crystal  space group  case  theory  theoretical smallest direct gap [eV]
BiSbTe5  Cm  uniaxial strain ∥ [010]: -1%  DD-r²SCANH  0.846
Mg2PN3  Cmc21  under uniaxial strain of +1% in the [001] direction, other dimensions fixed  r2SCAN  5.038
ordered W0.25Mo0.75Se2  P-6m2  -  AK13  1.238
ordered CaS0.5Se0.5  R-3m  -  DD-PBE0  4.227